DFT results

We ran SCAN+rVV10 on B4PAs2Sb in Pmm2 ((100) in-plane biaxial strain of +1%, no out-of-plane cell relaxation) and found that its strain-induced change in total energy is 2.999 meV atom⁻¹ and its direction-averaged in-plane stress σip (positive for tension) is 3.577 GPa.

We ran PET-OMat-S (machine-learned potential) on TiFeNiAl in F-43m (+1.5% isotropic strain within the (001) plane) and found that its strain-induced change in total energy is 2.676 meV atom⁻¹ and its direction-averaged in-plane stress σip (positive for tension) is 2.533 GPa.

We ran PET-MAD-S 1.6 (machine-learned potential) on Pb2CdSn2S5 in R-3m ((0001) in-plane biaxial strain of +1.5%, no out-of-plane cell relaxation) and found that its strain-induced change in total energy is 4.406 meV atom⁻¹ and its direction-averaged in-plane stress σip (positive for tension) is 1.858 GPa.

When In3GaP2Sb2 in C2 (+1% isotropic strain within the (100) plane) is calculated with DFT-r2SCAN, the strain-induced change in total energy is 1.455 meV atom⁻¹ and the direction-averaged in-plane stress σip (positive for tension) is 0.808 GPa.

When magnesium orthosilicate in P-3m1 (uniaxially strained by +3.6% along [11-20], zero transverse strain) is calculated with vdW-DF2, the strain-induced change in total energy is 6.087 meV atom⁻¹ and the uniaxial stress (tension positive) is 4.934 GPa.

When VFe4AlSi2 in R-3m (-2.25% biaxial strain in the (10-10) plane, other dimensions held) is calculated with DFT-PBEsol, the strain-induced change in total energy is 22.29 meV atom⁻¹ and the direction-averaged in-plane stress σip (positive for tension) is -15.80 GPa.

When TeSe2 in C2 (-0.75% isotropic strain within the (010) plane) is calculated with PET-OMAD-S+D3(BJ) (machine-learned potential) (remark: doubtful: it relaxed to a cell whose proportions differ from the given one's by over 8%), the strain-induced change in total energy is -11.42 meV atom⁻¹ and the direction-averaged in-plane stress σip (positive for tension) is 0.030 GPa.

When GaAlAsSb in Pmm2 (-0.5% biaxial strain in the (001) plane) is calculated with LAK, the strain-induced change in total energy is 0.347 meV atom⁻¹ and the direction-averaged in-plane stress σip (positive for tension) is -0.476 GPa.